When a single C-for-Sc substitution in the terminating Sc plane of ScSi(010) (axes c < a < b, C relaxes off the site) is calculated with r2SCAN+rVV10 on rescaled rev-vdW-DF2 geometries (remark: the same calculation in rev-vdW-DF2 missed its lab check on pure metals), the ΔE_sub for C replacing Sc, with μ(C) = E(CH4, gas) − 2 E(H2, gas) and μ(Sc) = E(solid Sc) per atom is 4.91 eV. When a Ga atom (bonded to 6 O; to 5 O without the defect; 3.92 Å from the defect) at interstitial H (charge -1; as a hydroxyl; nearest metals Ga at 2.5 Å, In at 2.6 Å, Ga at 2.7 Å, In at 2.7 Å and In at 3.5 Å) in amorphous oxide of In and Ga in the atomic ratio 1:2 is calculated with HSE06 on r2SCAN geometries (remark: such values missed their lab check; a learned potential made the glass; metals trap two of the electrons, and in HSE06 such forms are almost never as stable as charge +1; includes a lasting rearrangement of the glass), the ⁷¹Ga QCC (C_Q) is 17.0 MHz. When yttrium-doped AlN, hexagonal BN-like polymorph with planarity enforced, 16.7% cation-site doping (ε_xx = ε_yy = 0% referred to the wurtzite phase's (0001) plane, one SQS realization, Al40Y8N48) is calculated with r2SCAN+rVV10, the mean Bader charge on Al atoms is 2.51 e, the mean Bader charge on Y atoms is 1.95 e and the mean Bader charge on N atoms is -2.42 e. When Ir adatom on freestanding 1H-MoS2 (monolayer, ε = 2% biaxial tension) with one S vacancy on each side, nearest to each other (adsorption configuration, supercell of 79 atoms excluding the adatom) is calculated with r2SCAN+rVV10, the HOMO energy relative to the vacuum level on the atom's side is -5.63 eV and the absolute LUMO level on the vacuum scale, atom side is -4.94 eV. When a vacancy–Ti defect pair (V_N–Ti_Si) in β-Si3N4 (P63/m, no. 176) (charge -2, spin 1/2, on the N site with 3 Si at a mean 1.74 Å, about Cs symmetry, nucleus: Ti with 3 N at 2.00 to 2.02 Å, part of the defect and with the most spin) is calculated with HSE06 (remark: transition-metal guests' couplings missed their lab check; much of the isotropic part may be the PAW potential's error; the orbital term is left out, and may be large), the principal value of A(⁴⁷Ti) with the smallest magnitude is 4.28 MHz, the principal value of A(⁴⁷Ti) with the second-largest magnitude is 31.0 MHz, the largest-magnitude principal value of the ⁴⁷Ti hyperfine tensor is 48.3 MHz and the core spin-polarisation contribution to the ⁴⁷Ti Fermi contact term is 45.9 MHz. When a free-standing (101) slab of polar orthorhombic (Pca21) ZrO2 with 6 cation layers (polar axis ∥ c, H2O adsorbed on both sides (3 per side per 37 Å² cell), the positive side losing 1 H⁺ per cell to the negative side) is calculated with one-shot HSE06 on r2SCAN+rVV10 orbitals and geometries (remark: not checked against measurements), the γ_surf (mean of both faces, relative to the crystal and free H2O at 0 K) is -0.03 J m-2, the E_form from bulk monoclinic P21/c and free molecular H2O at 0 K is 51.7 meV per cation, the ΔE_bulk of the parent phase relative to the m-phase (P21/c) is 62.4 meV per cation and the energy change per cell on H2O uptake, relative to the bare film (negative if favourable) is -7.956 eV. We ran r2SCAN on O migration by the interstitial mechanism in Pd2Si (P-62m) (at the highest saddle for diffusion in three dimensions, O next to 1 Si and 1 Pd) and found that its net Bader charge of oxygen is -1.33 e and its O Bader volume is 9.5 Å³. When F on O's site in amorphous In-Zn oxide (In:Zn = 1:2) (at an O site originally bonded to Zn at 1.88 Å, Zn at 1.92 Å, Zn at 1.94 Å, Zn at 2.12 Å) is calculated with DD-PBE0 (remark: a learned potential made the glass; not checked against measurements; one site in one model), the V_O filling energy per ½F2 (charge 0 vacant, +1 occupied, ε_F at the CBM, negative if energy is released) is -4.37 eV and the V_O filling energy per ½F2 (charge +2 vacant, +1 occupied, ε_F at the CBM, negative if energy is released) is -4.18 eV. We ran r2SCAN on O-site N in amorphous In-Ga mixed oxide ([In]:[Ga] = 1:5) (at the oxygen site whose three bonds to gallium measured 1.84, 1.84 and 1.92 Å before defect formation) (remark: a learned potential made the glass; not checked against measurements, and a related check on crystals missed; a single hole may be bound too weakly; one site in one model; includes a lasting rearrangement of the glass) and found that its (+1/0) defect level below the bottom of the conduction band is 0.85 eV and its (+1/0) defect level above the top of the valence band is 1.22 eV. When bis(ethylbenzene)molybdenum adsorbed on a full inhibitor layer of butanethiol (bound by BuSH → C4H9S* + ½ H2; 5.6 per nm²) on clean TiN(100) (1.78 nm² supercell, gas pressure 10 Pa) is calculated with transition-state theory on optB88-vdW//r2SCAN+rVV10 (remark: not checked against measurements; a structure isn't fully relaxed; its electronic state is in doubt; the reference layer relaxed to a lower form; with estimated vibrations), the log10 of the equilibrium fractional coverage of the molecular (non-dissociated) precursor state at 250 °C, ignoring its reactions is -7.6. We ran r2SCAN-D4//ωB97X-D3(BJ) on the gas-phase dissociative ionization e⁻ + SiH(vinyl) → Si(vinyl) + H⁺ + 2 e⁻ (remark: not checked against measurements) and found that its thermochemical threshold at 0 K is 16.62 eV. When gaseous SO(OH)⁺ (singlet, cation of: hydroxooxosulfur) is calculated with ωB97X-D3(BJ), the shortest distance from the central sulfur atom to a ligand oxygen atom is 1.405 angstrom, the longest center-to-ligand S–O distance is 1.521 angstrom and the bond angle ∠(O–S–O) is 115 °. When the reaction SiCl2(g) + CH3* → CH2(SiHCl2)* (insertion in a surface bond) at a surface C atom at a step's edge on otherwise H-passivated 4H-SiC(0001) surface with bilayer-high steps (H on an adjacent C, 2.62 nm² surface cell) is calculated with ωB97M-V//r2SCAN+rVV10 with a CCSD(T) cluster correction (remark: not checked against measurements), the barrier height referenced to the adsorbed state is 2.16 eV, the transition state energy with respect to the isolated reactants is 1.74 eV, the ΔE‡_rev is 3.28 eV and the effective energy barrier (largest climb from any state to any later state on the path) is 2.16 eV. When wurtzite-type Al0.67Sc0.33N with yttrium substituted on 16.7% of the cation sites ((0001) film, -1% biaxial strain, one Al24Sc16Y8N48 SQS, single-domain) is calculated with r2SCAN (remark: not checked against measurements), the e33 is 2.51 C m⁻², the e31 is -0.79 C m⁻², the e15 is -0.31 C m⁻² and the effective piezoelectric stress coefficient e31,f of a clamped film is -2.56 C m⁻². We ran PW6B95-D3(BJ)//ωB97X-D3(BJ) on the gas-phase abstraction Ir(EtCp)(chd) + CH3 → Ir(cyclo[C(CH2CH2)CHCHCHCH])(chd) + CH4 (chd: 1,3-cyclohexadiene) (remark: the same calculation in ωB97M-V missed its lab check on activation energies) and found that its activation enthalpy ΔH‡ at 298 K for the doublet pathway from isolated reactants is 45.2 kJ/mol. We ran RPBE//rev-vdW-DF2 on a layer of atomically adsorbed fluorine on the Si termination of ZrSi2(021) (axis convention c < a < b) (A = 0.92 nm²) (remark: not checked against measurements; the surface itself rearranges) and found that its E_form per adsorbate (mean, 6.6 nm⁻², F2(g) reference) is -3.81 eV, its E_form per adsorbate (mean, 10.9 nm⁻², F2(g) reference) is -3.74 eV and its E_form per adsorbate (mean, 13.1 nm⁻², F2(g) reference) is -3.70 eV. When the gas-phase reaction SiCl(CH3)3 + Si(O)(OSiH3)3 → SiCl(CH2)(CH3)2 + Si(OH)(OSiH3)3 (second reactant: a molecular model of a non-bridging oxygen, which is an Si-O radical; surface modeled: silica) is calculated with transition-state theory with Eckart tunneling on PW6B95-D3(BJ)//ωB97X-D3(BJ) (remark: not checked against measurements; overstated, as the saddle lies below the reactants), the log10(k_∞/cm³ molecule⁻¹ s⁻¹) at 100 °C is -13.4, the log10(k_∞/cm³ molecule⁻¹ s⁻¹) at 200 °C is -14.1, the log10(k_∞/cm³ molecule⁻¹ s⁻¹) at 300 °C is -14.5 and the log10(k_∞/cm³ molecule⁻¹ s⁻¹) at 400 °C is -14.8. When anatase TiO2 with 1 Gd for Ti and 1 interstitial H in 8 formula units (lowest arrangement found, stress-free, space group P1, the ideal anatase cell's axes a ≤ b, single domain at 0 K and fixed strain) is calculated with LDA (remark: the same calculation in r2SCAN+rVV10 missed its lab check; the cell is polar, so this may be a frozen ferroelectric's response), the effective dielectric constant along the b axis over a ±1 MV/cm field range is 39.6, the induced polarisation along the b axis at 1 MV/cm, in the stiffer sense is 3.39 μC/cm2, the energy stored per unit volume in a 1 MV/cm field along the stiffer of the ±b directions is 1.68 J/cm³, the induced dipole moment per unit volume at 1 MV/cm along the dielectrically softer sense of b is 3.44 μC/cm2 and the dielectric energy density at 1 MV/cm applied in the more easily polarised sense of the b axis is 1.71 J/cm³. When an ordered monolayer of the alkene C8H7F9 (Si-H* + R-CH=CH2 → Si-CH2CH2R*, R = 1H,1H,2H,2H-perfluorohexyl) on hydrogen-terminated silicon (100) 2×1 surface with one hydrogen atom on every dimer atom (3.38 molecules per square nanometre, with 2 in the computational cell) is calculated with optB88-vdW on rev-vdW-DF2 geometries (remark: this kind of calculation missed its lab check; such changes were mostly too negative), the coating-induced work function change Δφ from the vacuum level shift under flat-band conditions is 0.59 eV. When outward diffusion of O at the ferromagnetic Ni(111) surface (O areal density 2.1 nm⁻², from the energetically preferred site 2.15–4.3 Å below the surface to that in the top 2.15 Å) is calculated with rev-vdW-DF2, the overall activation barrier E_a (not ZPE-corrected) is 1.25 eV, the ZPE(TS) − ZPE(IS) is 0 eV and the frequency factor at 300 °C is 5.5e+12 s⁻¹. When randomly placed interstitial N atoms in NiSi2 (Fm-3m) (5.8 per 100 lattice sites) is calculated with PBEsol (remark: not fully relaxed), the root mean square deviation (RMSD) of atomic positions from the lattice sites is 0.23 angstrom, the largest principal strain against the perfect crystal at equal volume (in any cell, uncertain by up to 2 points) is 1.9 %, the average number of Si neighbors per interstitial atom is 2.3 and the average number of Ni neighbors per interstitial atom is 1. We ran r2SCAN on a Zn atom (bonded to 5 O; 3.60 Å from the defect) at interstitial H (charge +1; as a hydroxyl; nearest metals Zn at 2.3 Å, Zn at 2.5 Å, Ga at 2.5 Å, In at 2.9 Å and Ga at 3.0 Å) in amorphous indium gallium zinc oxide with an atomic ratio of In:Ga:Zn = 1:1:2 (remark: such values missed their lab check; a learned potential made the glass) and found that its ⁶⁷Zn NQCC (C_Q) is -24.2 MHz and its EFG tensor asymmetry is 0.70. When the reaction C4H10O3P* + H* → BuPO3H2 at a full inhibitor layer of butylphosphonic acid (bound by BuPO3H2 + OH* → PC4H10O3* + H2O; 5.4 per nm²) on amorphous Al2O3 surface with an OH density of 7.2 nm⁻² (supercell area of 1.11 nm²) is calculated with optB88-vdW//r2SCAN+rVV10 (remark: r2SCAN+rVV10 missed its lab check on layers' densities and losses; one patch of a glass that a learned potential made; other bonds change too; the slab has a lower form), the ΔE_r (gaseous product desorbed) is 0.96 eV. We ran PBEsol on P42/nmc tetragonal HfO2:(Gd,F), Gd on 3.12% of cation sites, F on 1.56% of anion sites (zero pressure, one Hf31GdO63F SQS) (remark: not checked against measurements; the cell is held, and may deform if free) and found that its orientationally averaged ε_∞ is 5.12.